Computed values

Zr5CSb3 (space group P63/mcm) was studied in r2SCAN meta-GGA, where its mean atomic volume equals 20 Å3/atom.
BaRuIrB2 (space group I-4m2) was studied in r2SCAN meta-GGA, where its γ (most stable face and termination) equals 0.49 J/m2 and its work function of the most stable termination of the lowest-energy surface equals 2.88 eV.
copper(I) hexafluorophosphate (CuPF₆) (space group R3̄) was studied in r²SCAN+rVV10, where its mean atomic volume equals 11 Å3/atom.
Na₅WSbS₈ (space group I4̄) was studied in r2SCAN meta-GGA, where its mean atomic volume equals 25 Å3/atom.